Within DD-r²SCAN, Ni replacing Hf in monoclinic hafnia (#14) (total spin moment of 1 μB in the -1 charge state and 2 μB in the -2 charge state) (remark: the spin is unsure) is found to have a transition level above valence band (-1/-2) of 1.63 eV and a transition level below conduction band (-1/-2) of 4.95 eV.